DFT results

Formula	Space group	Functional	Mixing energy relative to CaTaN2 and NaTaN2 in the R-3m structure [meV atom⁻¹]
monoclinic sodium calcium tantalum nitride (NaCaTa2N4)	P2/m	PET-MAD-S 1.6 (machine-learned potential)	-10.91